hexafluorobutadiene adsorbed on Si(100)-(2×1), with one NH2 and one H on each dimer, and every NH2 on the same side of the row, not dissociated, surface concentration 0.85E14 cm-2 by r2SCAN+rVV10 (remark: at best metastable, as a reacted form is lower in r2SCAN+rVV10) -> minimum non-bonding separation of adsorbate F from surface H 2.31 Å
gas-phase reaction Pd(CO)4⁻ (weakly bound complex) → Pd(CO)3⁻ + CO by ωB97M-V//ωB97X-D3(BJ) (remark: not checked against measurements) -> reaction energy for dissociation at 0 K 0.08 eV
B2(a) → 2 B(a) on MoSi2(112) (tetragonal, Si termination) by RPBE//rev-vdW-DF2 (remark: not checked against measurements; the surface itself rearranges; an adsorbed atom has sunk below the surface) -> ΔE_rxn (species adsorbed separately) 0.00 eV
a free-standing (010) film of 6 cation layers cut from monoclinic (P21/c) HfO2, with 1 × (O replaced by 2 Cl) on each face per 26 Å² cell by r2SCAN+rVV10 (remark: not checked against measurements) -> in-plane cation–anion polar displacement magnitude δ∥ at the film center 0.022 Å, absolute out-of-plane polar displacement of the cations with respect to the anions at mid-film 0.000 Å
amorphous ternary oxide containing gallium and zinc in a mole ratio of 5 to 1, Zn atom (bonded to 4 O; to 5 O without the defect; 2.29 Å from the defect) at an O vacancy holding two H (charge 0; as two H on metals; the missing O was bonded to 2 Ga and 2 Zn; nearest metals Zn at 1.8 Å, Ga at 2.0 Å, Ga at 2.1 Å, Zn at 2.3 Å and Ga at 3.3 Å) by r²SCAN (remark: not checked against measurements; a learned potential made the glass; with the core hole its sign may differ) -> initial-state contribution to the Zn 1s binding energy shift from the average over Zn atoms in the defect-free film 0.24 eV, Zn 1s binding energy shift in the initial-state approximation, relative to the same atom without the defect 0.28 eV
Ga-doped tetragonal (P42/nmc) ZrO2 with Ga on 6.25% of cation sites and compensating vacancies on 1.56% of O sites, lattice-matched to the polar phase's (001) plane under -1% biaxial strain, own minimum-energy orientation, cation disorder from a single Zr30Ga2O63 SQS by r2SCAN+rVV10 (remark: this method missed its lab check) -> average clamped static dielectric constant 38.2, ε⊥ at constant strain (4-fold axis in-plane) 49.4, lowest principal low-frequency permittivity at constant strain, electronic plus ionic 18.8, intermediate principal component of the static permittivity tensor (clamped) 46.2, highest principal static k value at fixed strain 49.4
gas-phase reaction MgCp(OH) → MgCp + OH by ωB97M-V//PBE0-D3(BJ) (remark: not checked against measurements) -> bond dissociation energy at 298 K (as an enthalpy) 459.4 kJ/mol, G(products) − G(reactants) at 298 K and 1 bar 424 kJ/mol, G(products) − G(reactants) at 500 K and 1 bar 398 kJ/mol, G(products) − G(reactants) at 700 K and 1 bar 373 kJ/mol
amorphous SiO2 film surface with an areal OH density of 4.1/nm², reaction [C4H10O2Si]H* + HfCl4 → [C4H10O2Si]HfCl3* + HCl at a full inhibitor layer of butyltrihydroxysilane (bound by Si(nBu)(OH)3 + H* → SiC4H11O2* + H2O; 2.8 per nm²), 1.45 nm² of surface per supercell by optB88-vdW//r2SCAN+rVV10 (remark: not checked against measurements; one patch of a glass that a learned potential made; the slab has a lower form) -> TS energy relative to separated reactants -0.93 eV, barrier height measured from the adsorbed state 0.69 eV, ΔE_rxn (separated reactants → adsorbed products) -1.12 eV, E(separated products) − E(separated reactants) -0.68 eV
tin segregated at the Cu(111)∥N-terminated wz-AlN(000-1) coincidence interface, one solute per 0.72 nm² of interface, lattice-matched at 13:9 surface cells with a 13.9° twist, mismatch strain of -2.2% and -2.2% taken up by AlN by GGA-PBEsol (remark: the same calculation in r2SCAN missed its lab check; an idealized interface, with no sites tried inside the AlN; the fracture surfaces are metastable; the conductor would break within itself first; includes a transfer of charge that parted faces wouldn't have) -> Rice-Wang change in work of separation per solute atom, solute on the AlN fracture surface (negative if embrittling) -3.18 eV
Ba/F co-substituted rutile TiO2 (1 Ti-site Ba and 2 O-site F per 8 f.u.), Imm2 symmetry, lowest in energy of the configurations tested, zero-stress cell, axes as in ideal rutile (a ≤ b), single domain at constant strain and 0 K by DFT-LDA (remark: the same calculation in r2SCAN+rVV10 missed its lab check; the rutile cell is partly reconstructed; undoped rutile TiO2 comes out much too soft) -> large-signal permittivity along b over ±1 MV/cm 29.1, P_ind along b (E = 1 MV/cm, stiffer sense) 2.47 μC cm⁻², stored energy density U under an electric field of 1 MV/cm in the less polarizable sense along b 1.22 J/cm³, b-axis polarization induced by a 1 MV/cm field of the softer polarity 2.50 μC cm⁻², energy stored per unit volume in a 1 MV/cm field along the softer of the ±b directions 1.25 J/cm³
amorphous ternary oxide containing indium and gallium in a mole ratio of 1 to 1, O atom (bonded to 2 In and 2 Ga at 1.88 to 2.37 Å), no defects, quench #3 by r2SCAN with semicore states (remark: such values missed their lab check; a learned potential made the glass) -> ¹⁷O quadrupole coupling constant (C_Q) -2.29 MHz
Mo/Si-terminated A15 Mo3Si(100) under a thin melt-quenched TiN layer, layer of 44 atoms per nm², mean of 2 samples, 95 Å² surface cell by PBEsol + Boltzmann transport (remark: the same calculation in r2SCAN missed its lab check on pure metals; a learned potential made the layer; so thin a layer can crystallize, which makes the result depend on the cell) -> non-specularity 1 − p of electron scattering (0 if specular) 0.762, one surface's contribution to (ρ − ρ0)d in a thick film, averaged over all current directions 15.11 μΩ cm nm, surface-scattering resistivity × thickness per surface of a thick film, for transport along the more conductive of two perpendicular surface axes 14.73 μΩ cm nm, size-effect resistivity increment times thickness for each surface of a thick film, current parallel to the more resistive of two mutually perpendicular surface axes 15.50 μΩ cm nm
cubic diamond (C), substitutional Be, spin state with total moment 3 μB for defect charge +1 and 2 μB for defect charge 0 by HISS (remark: the spin is unsure; this method missed its lab check) -> trap level Et − Ev (0/1+) 0.24 eV, trap depth Ec − Et (0/1+) 5.78 eV
amorphous phase of In-Ga-Zn-O with 2:3:1 cation stoichiometry, Zn atom (bonded to 5 O; to 6 O without the defect; 2.47 Å from the defect) at interstitial H (charge +1; as a hydroxyl; nearest metals Ga at 2.4 Å, In at 2.4 Å, Zn at 2.5 Å, Ga at 2.6 Å and Ga at 2.9 Å) by LAK on r2SCAN geometries (remark: such values missed their lab check; a learned potential made the glass) -> ⁶⁷Zn NQCC (C_Q) -19.0 MHz
the gas-phase addition WOCl4 + SiH2Cl2 → W(SiH2ClO)Cl5 by PBE0-D3(BJ)//ωB97X-D3(BJ) (remark: not checked against measurements) -> 298 K activation enthalpy for the singlet channel measured from the separated-reactant asymptote 78.4 kJ/mol
clean Ru(0001), reaction [C5H6O2]H* + Ta(NMe2)5 → [C5H6O2]Ta(NMe2)4* + HNMe2 (Ta(NMe2)5 = pentakis(dimethylamido)tantalum) at a full inhibitor layer of acetylacetone (enol) (bound by Hacac → C5H7O2* + ½ H2; 2.5 per nm²), less one molecule per cell,, 1.57 nm² of surface per supercell by r2SCAN+rVV10 -> interatomic distance between the reacting hydrogen and nitrogen atoms at the transition state 1.50 Å, interatomic distance between the reacting tantalum and oxygen atoms at the transition state 3.61 Å, interatomic distance between the reacting oxygen and hydrogen atoms at the transition state 1.10 Å, interatomic distance between the reacting tantalum and nitrogen atoms at the transition state 2.15 Å
gas-phase reaction MoF5(hmds) → MoF5 + hmds, hmds: bis(trimethylsilyl)amido by a collision-limit estimate on ωB97M(2)//PBE0-D3(BJ) (remark: not checked against measurements) -> log10(k∞,max/s⁻¹) at 200 °C -6.8, log10(k∞,max/s⁻¹) at 300 °C -1.8, log10(k∞,max/s⁻¹) at 400 °C 1.7
OsO4 + SiH4 → OsH(O)3(SiH3O) (addition, gas phase) by ωB97M-V//ωB97X-D3(BJ) (remark: not checked against measurements; a species has a lower, rearranged form) -> ΔrH(298 K) -15.9 kJ/mol, reaction free energy ΔG at 100 °C and 1 bar 25.8 kJ/mol, reaction free energy ΔG at 200 °C and 1 bar 37.6 kJ/mol, reaction free energy ΔG at 300 °C and 1 bar 49.3 kJ/mol, reaction free energy ΔG at 400 °C and 1 bar 61.0 kJ/mol
gaseous WCl3(OH)⁻, quartet, anion of: trichloro(hydroxo)tungsten by ωB97X-D3(BJ) -> largest chlorine–tungsten–oxygen bond angle 137 °
bare AlN(10-10), C atom (bonded to 3 H and C) of intact adsorbed acetic acid, coverage 1.08 per nm² by r2SCAN on r2SCAN+rVV10 geometries (remark: at best metastable, as a reacted form is lower) -> Q_Bader of C (ground state) -0.02 e, atoms-in-molecules (AIM) charge on C with the core vacancy present and its charge counted -1.13 e, number of electrons gained by the adsorbate on core-hole formation from Bader analysis, which overestimates the charge transfer 0.23
diamond-cubic Ge [Fd-3m], B interstitial, charge +1, defect conc. 1E20 cm-3, w/o free-carrier scattering by PBEsol (partly with r2SCAN force constants) + T-matrix and Boltzmann transport (remark: the same calculation in r2SCAN missed its lab check on dopants that give free carriers; from a small supercell, whose images affect the defect strongly; the host's gap nearly or wholly closes in this functional; the force constants are rough) -> relative reduction in κph (300 K) 29 %, additional thermal resistivity at 300 K 8.2 m K/kW
clean Al(111), reaction MoO2Cl2 → MoOCl2* + O* (dissociative adsorption), slab model with a 1.10 nm² lateral cell by RPBE//r2SCAN+rVV10 (remark: not checked against measurements) -> energy change from the separated reactants to the product, at the best site located -2.09 eV
gaseous Cr(CO)4⁻, anion of: tetracarbonylchromium by ωB97M-V//ωB97X-D3(BJ) -> multiplicity of the most stable spin state 2
nonpolar orthorhombic Pbcn polymorph of HfO2 at an Si cation fraction of 6.25%, lattice-matched to the polar phase's (111) plane under +3% biaxial strain, own minimum-energy orientation, cation disorder from a single Hf30Si2O64 SQS by r²SCAN (remark: not checked against measurements) -> calculated Eg (counting any defect levels) 5.08 eV
low-density a-InGaZnO4 (ρ = 5.24 g/cm³), O atom (bonded to 2 In, 1 Ga and 1 Zn; 3.01 Å from the defect) at an O vacancy (charge 0; the missing O was bonded to 2 Ga and 1 Zn; nearest metals Zn at 1.4 Å, Ga at 1.7 Å, Ga at 2.8 Å, Ga at 3.6 Å and In at 3.7 Å) by HSE06 on r2SCAN geometries (remark: such values missed their lab check; a learned potential made the glass) -> ¹⁷O quadrupole coupling constant (C_Q) -3.10 MHz
amorphous phase of In-Ga-Zn-O with 1:1:4 cation stoichiometry, In atom (neighbours O at 2.12, 2.13, 2.14, 2.22 and 2.37 Å; nearest metal Zn at 3.27 Å), no defects, quench #3 by HSE06 ΔSCF on r2SCAN geometries (remark: not checked against measurements; a learned potential made the glass) -> In 3d chemical shift in binding energy, referenced to the average of all In sites in the defect-free film 0.30 eV
gas-phase reaction cyclo[C(CH(CH3)2)CH2CH2CH(CH3)CH2CH] → cyclo[C(C(CH2)(CH3))CH2CH2CH(CH3)CH2CH] + H2 by ωB97M-V//PBE0-D3(BJ) (remark: not checked against measurements) -> ΔrH(298 K) 113.6 kJ/mol
hafnon (HfSiO4), Ru interstitial by r2SCAN with HSE06 band edges (remark: a lower state may be missing; the carriers may be the host's own; a charge may not be stable) -> lowest stable charge state -4 e
Re(0001) with 1.0×10¹⁴ F/cm² on its terrace, etch step *ReO3 + *F → ReO3F(g) (the Re is an adatom, and takes F from the terrace), periodic surface cell, 1.05 nm² in area by rev-vdW-DF2//r2SCAN+rVV10 (remark: not checked against measurements; the product is barely a minimum) -> ETS − E_products(ads) 0.03 eV
wurtzite AlN with Mg on 33.3% of the cation sites and V on 16.7% of the cation sites, stress-free, one quasi-random Al24Mg16V8N48 cell, single domain by r2SCAN+rVV10 (remark: not checked against measurements; functionals disagree widely) -> piezoelectric coefficient e33 2.13 C/m2
O vacancy in the vicinity of the a-InGaZn4O7/a-Al2O3 interface, 1.3 Å into the amorphous Al2O3 from interface 2, total charge +2, reaction: H in the O vacancy + H on a nearby anion → the vacancy + H2 by HSE06 + transition-state theory with a kT/h prefactor (remark: one path at one site in one model; may include a change elsewhere in the stack; not checked against measurements) -> log10(k_rev/s⁻¹) with zero-point energy correction at 125 °C 0.5, log10(k_rev/s⁻¹) with zero-point energy correction at 400 °C 5.8
bond scission of adsorbed BHCl2 that gives BCl2* and H* on molybdenum (110) by r2SCAN+rVV10//rev-vdW-DF2 (remark: not checked against measurements) -> ΔE_rxn (species adsorbed separately) 0.04 eV